Computed values

Q: What does r²SCAN with the coupling to phonons give for Ba6IrAu (R3)?
A: The electronic specific heat coefficient γ calculated with r2SCAN is 9.61 mJ/(mol K²).

Q: What does r²SCAN with the coupling to phonons give for In3S4 (C2/m, No. 12)?
A: The electronic specific heat coefficient γ calculated with r2SCAN is 4.44 mJ/(mol K²).

Task: estimate the r²SCAN with the coupling to phonons result for CaNiCuP2 (I-4m2).
Answer: electronic specific heat coefficient γ calculated with r2SCAN 3.53 mJ/(mol K²)

Task: estimate the r²SCAN with the coupling to phonons result for Ta2B2C (R-3m).
Answer: electronic specific heat coefficient γ calculated with r2SCAN 5.51 mJ/(mol K²)

Q: What does r²SCAN with the coupling to phonons give for GaZnMg (P63mc, No. 186)?
A: The electronic specific heat coefficient γ calculated with r2SCAN is 3.43 mJ/(mol K²).

Q: What does r²SCAN with the coupling to phonons give for Mo3CH2 (Immm, No. 71)?
A: The electronic specific heat coefficient γ calculated with r2SCAN is 10.82 mJ/(mol K²).

Task: estimate the r²SCAN with the coupling to phonons result for Zn2Be5Cu2Ni5 (P4/mmm, No. 123).
Answer: electronic specific heat coefficient γ calculated with r2SCAN 10.15 mJ/(mol K²)

Q: What does r²SCAN with the coupling to phonons give for Pd3BH (R3c, No. 161)?
A: The electronic specific heat coefficient γ calculated with r2SCAN is 4.09 mJ/(mol K²).

Task: estimate the r²SCAN with the coupling to phonons result for Zr3Nb2MoC6 (R3m).
Answer: electronic specific heat coefficient γ calculated with r2SCAN 15.37 mJ/(mol K²)

Task: estimate the r²SCAN with the coupling to phonons result for TaHoC2 (R-3m, No. 166).
Answer: electronic specific heat coefficient γ calculated with r2SCAN 1.79 mJ/(mol K²)

Task: estimate the r²SCAN with the coupling to phonons result for LiLaMg2 (P4/nmm).
Answer: electronic specific heat coefficient γ calculated with r2SCAN 3.71 mJ/(mol K²)

Task: estimate the r²SCAN with the coupling to phonons result for Pr2BaSe3 (P-3m1, No. 164).
Answer: electronic specific heat coefficient γ calculated with r2SCAN 7.89 mJ/(mol K²)

Task: estimate the r²SCAN with the coupling to phonons result for PtBa4Te (R-3m, No. 166).
Answer: electronic specific heat coefficient γ calculated with r2SCAN 10.89 mJ/(mol K²)

Task: estimate the r²SCAN with the coupling to phonons result for BePd2B (Amm2, No. 38).
Answer: electronic specific heat coefficient γ calculated with r2SCAN 3.70 mJ/(mol K²)

Task: estimate the r²SCAN with the coupling to phonons result for Sc3SeS2 (P-3m1).
Answer: electronic specific heat coefficient γ calculated with r2SCAN 13.21 mJ/(mol K²)

Task: estimate the r²SCAN with the coupling to phonons result for Zn2NdGe2 (I4/mmm, No. 139).
Answer: electronic specific heat coefficient γ calculated with r2SCAN 7.63 mJ/(mol K²)

Task: estimate the r²SCAN with the coupling to phonons result for BeCr3SiB4 (Imm2, No. 44).
Answer: electronic specific heat coefficient γ calculated with r2SCAN 9.04 mJ/(mol K²)

Q: What does r²SCAN with the coupling to phonons give for ZrSc8N6 (R-3, No. 148)?
A: The electronic specific heat coefficient γ calculated with r2SCAN is 14.82 mJ/(mol K²).

Task: estimate the r²SCAN with the coupling to phonons result for NbTi2C3 (P-3m1, No. 164).
Answer: electronic specific heat coefficient γ calculated with r2SCAN 5.60 mJ/(mol K²)

Task: estimate the r²SCAN with the coupling to phonons result for ScTbSe2 (C2/m, No. 12).
Answer: electronic specific heat coefficient γ calculated with r2SCAN 11.13 mJ/(mol K²)

Q: What does r²SCAN with the coupling to phonons give for TlHf2C MAX phase?
A: The electronic specific heat coefficient γ calculated with r2SCAN is 2.40 mJ/(mol K²).

Q: What does r²SCAN with the coupling to phonons give for Nb4C3O2 (C2/m, No. 12)?
A: The electronic specific heat coefficient γ calculated with r2SCAN is 9.80 mJ/(mol K²).

Task: estimate the r²SCAN with the coupling to phonons result for Zr2O3 (P42/nmc, No. 137).
Answer: electronic specific heat coefficient γ calculated with r2SCAN 2.84 mJ/(mol K²)

Task: estimate the r²SCAN with the coupling to phonons result for Pt9Ti2Er (P4/mmm, No. 123).
Answer: electronic specific heat coefficient γ calculated with r2SCAN 9.61 mJ/(mol K²)